Computed values

Ra2HIO6 [Cm]
functional: r2SCAN meta-GGA
field gradient Vzz (I): 9.97 ×10²¹ V/m²
field gradient's asymmetry (I): 0.17
quadrupole coupling size (I): 166 MHz
highest NQR line (I): 49.5 MHz

Sr6Mg3Zn [P21/m]
functional: r2SCAN meta-GGA
field gradient Vzz (Zn): -1.51 ×10²¹ V/m²
field gradient's asymmetry (Zn): 0.56
quadrupole coupling size (Zn): 4.46 MHz
highest NQR line (Zn): 1.27 MHz

ScCo2B4 [Immm]
functional: r2SCAN meta-GGA
field gradient Vzz (Sc): 0.54 ×10²¹ V/m²
field gradient's asymmetry (Sc): 0.43
quadrupole coupling size (Sc): 2.88 MHz
highest NQR line (Sc): 0.606 MHz
field gradient Vzz (Co): -4.77 ×10²¹ V/m²
field gradient's asymmetry (Co): 0.06

magnesium aluminum tantalum nitride (Mg2AlTaN4) [Pmn21]
functional: r2SCAN meta-GGA
field gradient Vzz (Mg): -0.98 ×10²¹ V/m²
field gradient's asymmetry (Mg): 0.50
quadrupole coupling size (Mg): 4.70 MHz
highest NQR line (Mg): 1.35 MHz
field gradient Vzz (Al): -0.61 ×10²¹ V/m²
field gradient's asymmetry (Al): 0.68